DFT results

ordered Cd0.25Hg0.375Zn0.375Te (space group P-4, No. 81), Ga incorporated on the Zn sublattice (Ga_Zn) (site 2 of 2), 1-in-6 replacement by GGA-PBEsol (remark: doubtful) => substitution energy 0.54 eV
VMoSb4 (space group Cm), Re substituting for Mo, 1 in 6 by GGA-PBEsol => substitution energy 0.98 eV
LaHf2Pd9 (space group P4/mmm), Pt substituting for Pd (site 1 of 4), 1 in 18 by PET-OMAD-S (machine-learned potential) => substitution energy -0.09 eV
HfGeO4 (hafnium germanate) (space group I41/a, No. 88), La incorporated on the Hf sublattice (La_Hf), 1-in-4 replacement by r²SCAN (remark: doubtful) => substitution energy 3.66 eV
D019 Ti3In (space group P63/mmc), Ca substituting for In, 1 in 6 by SevenNet-0 (machine-learned potential) => substitution energy 2.60 eV
Rh10GeAs4 (space group C2/m, No. 12), Ag incorporated on the Rh sublattice (Ag_Rh) (site 4 of 5), 1-in-30 replacement by HSE => substitution energy 1.06 eV
Pb4Cd2Se3Te3 (space group Cm), In substituting for Pb (site 2 of 4), 1 in 12 by HSE (remark: doubtful: it includes the strain energy of another functional's geometry) => substitution energy 0.51 eV
CoAu3Al6 (space group P3m1, No. 156), Cu incorporated on the Au sublattice (Cu_Au) (next to 7 Al), 1-in-12 replacement by MS2 (remark: doubtful: it includes the strain energy of another functional's geometry) => substitution energy 0.48 eV